Simulation summary

Ga2CS (P3m1), +2.4% biaxial strain in the (10-10) plane
functional: PBEsol
remark: doubtful
calculated E_g^dir: 0.910 eV